Calculations on amorphous InGaZnO4 with one O atom replaced by N (where the host O had one 1.92 Å bond to Ga and three bonds to Zn of 1.94, 1.99 and 2.06 Å) with DFT (r2SCAN) (remark: a learned potential made the glass; not checked against measurements, and a related check on crystals missed; a single hole may be bound too weakly; one site in one model) yield a (+1/0) level's depth below the conduction band minimum of 1.21 eV, a (0/−1) level's depth below the conduction band minimum of 0.87 eV, a (+1/0) level relative to the valence band maximum of 0.17 eV and a (0/−1) level relative to the valence band maximum of 0.51 eV.